r2SCAN on r2SCAN+rVV10 geometries predicts that a C atom (bonded to 2 O and C) of intact adsorbed acetic acid on bare Ir(111) slab (at a coverage of 0.98/nm²) has a Bader effective charge of carbon in the ground state of 1.57 e, a C Bader charge (core-hole state, incl. hole charge) of 0.35 e and an adsorbate's uptake of Bader electrons in response to core ionisation (overstates the charge transfer) of 0.87.